DFT results

Formula & Symmetry & System & Functional & Perpendicular relaxation of the outermost rhodium atoms away from the slab's central plane [Å] \\
\hline
Rh & Fm-3m & (111) surface, ending in Rh over Rh & r²SCAN & -0.06 \\